Computed values

With RPBE//rev-vdW-DF2, we obtain for Si₂H₆* + Cl* → SiH₃SiH₂* + HCl* on Rh(211) (5.6 Cl/nm² precoverage) (slab area 1.07 × 10⁻¹⁴ cm² per cell) (remark: not checked against measurements; an adsorbed state may be short-lived; only a state on top of the layer, and a chemisorbed one may have been missed; it may split as it lands; a bond is so stretched that an adsorbate may be little more than its pieces) a surface reaction energy ΔE, each adsorbate in its own cell of -0.65 eV.